{"formula": "Ir", "sg": "Fm-3m", "case": "randomly placed Sb atoms on Ir sites, 2.9 per 100 lattice sites", "xc": "GGA-PBEsol", "typical dNN(Sb–Sb) [Å]": 4.54, "typical distance d(Sb–Ir) to the closest Ir atom [Å]": 2.72, "typical dNN(Ir–Ir) [Å]": 2.69}